Simulation summary

Ag₅Sc₄La (space group P4/mmm, tetragonal) by DFT-r2SCAN => formation energy -0.3 eV per atom
PdBiSe (space group F-43m, cubic) by r2SCAN+rVV10 => formation energy -0.2 eV per atom
InTl₂ (space group Cmmm, orthorhombic) by DFT-r2SCAN => formation energy 0.0 eV per atom
ZnCdHg₂S₄ (space group I-42m, tetragonal) by DFT-r2SCAN => formation energy -0.5 eV per atom
ZnMg₃S₄ (space group P-43m, cubic) by HSEsol => formation energy -1.4 eV per atom
Ga₃CuLi₄ (space group P-4m2, tetragonal) by DFT-r2SCAN => formation energy -0.3 eV per atom
Sn₂Bi₂Te₅ (space group P-3m1, trigonal) by HSEsol => formation energy -0.3 eV per atom
PbHgLu (space group Cmmm, orthorhombic) by DFT-r2SCAN => formation energy -0.3 eV per atom
Zn₅Se₄S (space group I-4, tetragonal) by DFT-r2SCAN => formation energy -0.9 eV per atom
Sc₄GeS₂ (space group I4/mmm, tetragonal) by DFT-r2SCAN => formation energy -1.4 eV per atom
In₂Ca (space group P6₃/mmc, hexagonal) by optB86b-vdW => formation energy -0.5 eV per atom
Ga₂ZnS₄ (space group P-42m, tetragonal) by DFT-r2SCAN => formation energy -0.9 eV per atom
Pr2Co15Al2 (space group R-3m) by DFT-r2SCAN => formation energy -0.1 eV per atom
AsHS₂ (space group Pna2₁, orthorhombic) by DFT-PBEsol => formation energy -0.2 eV per atom
monoclinic AlNbO4 (space group C2/m) by DFT-HSE06 => formation energy -3.0 eV per atom
Th3P4-type Nd₃Te₄ by DFT-r2SCAN => formation energy -1.7 eV per atom
LaTeCl (space group P4/nmm, tetragonal) by HSE06+D3 => formation energy -2.3 eV per atom
Rh₂Sc₃Y₂ (space group C2/m, monoclinic) by DFT-r2SCAN => formation energy -0.6 eV per atom
AgLaCa₂F₈ (space group P4/mmm, tetragonal) by DFT-r2SCAN => formation energy -3.8 eV per atom
TaInS₂ (space group P-6m2, hexagonal) by r2SCAN+rVV10 => formation energy -1.0 eV per atom
Ba2PbCeO6 (space group R-3) by DFT-HSE06 => formation energy -2.5 eV per atom
BiKO₃ (space group I4/mcm, tetragonal) by DFT-r2SCAN => formation energy -1.2 eV per atom
Sn₅SbTe₄ (space group I4/mmm, tetragonal) by DFT-r2SCAN => formation energy -0.2 eV per atom
3R-TaS₂ by r2SCAN+rVV10 => formation energy -1.2 eV per atom; vs measured: TaS2 (phase not stated): formation enthalpy = -354 kJ/mol (298.15 K)
FeCoSi (space group Pnma) by DFT-r2SCAN => formation energy -0.3 eV per atom
Pt₂Ti (space group Immm, orthorhombic) by DFT-r2SCAN => formation energy -0.9 eV per atom
Sn₂Li₄H (space group Cmmm, orthorhombic) by DFT-r2SCAN => formation energy -0.4 eV per atom
Mn2B3 (space group Cmcm) by DFT-r2SCAN => formation energy -0.4 eV per atom
IrRh₂Te₆ (space group C2/m, monoclinic) by optB86b-vdW => formation energy -0.4 eV per atom
ZrHf₂N (space group Immm, orthorhombic) by DFT-r2SCAN => formation energy -1.0 eV per atom
TiPb₃O₅ (space group Pmmn, orthorhombic) by DFT-r2SCAN => formation energy -2.0 eV per atom
Mg6NiRh5 (space group Immm) by DFT-r2SCAN => formation energy -0.4 eV per atom